1. Sc6Al2CO (Fm-3m), Si substituting for Al, 1 in 8: DFT-HSE06 D(E) averaged from about 0.4 eV below to about 0.4 eV above EF 0.407 states/eV per atom
2. (110) V5W4Cr surface (P4/mmm), 8.5 Å thick film: DFT-PBEsol computed energy band gap 0.00 eV
3. WPtNi (I4mm): DFT-r2SCAN lattice parameter a 2.723 Å, lattice constant c 11.17 Å, mass density 17.54 g/cm^3, average nearest-neighbor distance 2.617 Å, smallest interatomic separation 2.586 Å
4. (11-20) CoCu5Al surface (R3m), 5.1 Å thick film: r2SCAN+rVV10 (remark: doubtful: it includes the strain energy of another functional's geometry) surface energy 1.94 J/m^2
5. La4RuZn2 (C2/m), Co-on-Ru substitution, 1-in-4 replacement: BEEF-vdW D(E) averaged from about 0.4 eV below to about 0.4 eV above EF 0.980 states/eV per atom
6. 1T-TiS2, Br-on-S substitution, 1-in-18 replacement: DFT (LDA) substitution energy E_sub -0.36 eV
7. SrMnPdAs2 (I-4m2): DFT-r2SCAN incompressibility 62 GPa
8. Mg2VBr6 (C2/m), two-dimensional (2D) nanosheet, 2-layer: r2SCAN+D3(BJ) net magnetization 0.33 μB per atom
9. Na2ThAs2 (P-3m1), neutral As vacancy, 45 atoms per supercell: r2SCAN0 computed largest spacing between adjacent energy levels near the Fermi level 0.924 eV, net spin magnetization integrated over the cell 1 μB, largest single-site spin moment (m_max) 0.054 μB
10. BaO3 (Aea2), P substituting for O (5-fold site), 8.33% P: DFT-r2SCAN computed largest spacing between adjacent energy levels near the Fermi level 1.127 eV, computed ε(lowest unoccupied) − ε(highest occupied) 1.127 eV
11. (10-11) Pt2PdIn4 surface (R-3m), 10.8 Å thick film: HISS (remark: doubtful: it includes the strain energy of another functional's geometry) surface energy 0.79 J/m^2
12. (100) YAgS2 surface (C2), 10.0 Å thick film: DFT (LDA) (remark: doubtful: it includes the strain energy of another functional's geometry) surface energy 0.71 J/m^2